Simulation summary

antimony selenide (C2/c), pressurized to 2 GPa by PBE+D3(BJ) => unit cell dimension a 10.01 Å, cell length b 7.340 Å, c-axis lattice parameter 7.104 Å, ρ$_{calc}$ 6.415 g/cm3, avg. NN distance r$_{NN}$ 2.680 Å, average Se-site bond length (8 nearest neighbors) 3.223 Å [experiment: Sb2Se3 (orthorhombic, Pnma) at ambient pressure: density 5.84 g/cm³]